SiH3(NMe2) adsorbed on bare hexagonal La2O3(0001) (undissociated, 0.83 molecules/nm²) was studied in r²SCAN+rVV10, where its length of the shortest adsorbate-to-surface N-La bond equals 2.61 Å, its length of the shortest adsorbate-to-surface H-La bond equals 2.35 Å, its length of the shortest adsorbate-to-surface Si-O bond equals 1.70 Å, its largest Si-N bond length change upon adsorption equals 0.175 Å and its largest Si-H bond length change upon adsorption equals 0.133 Å.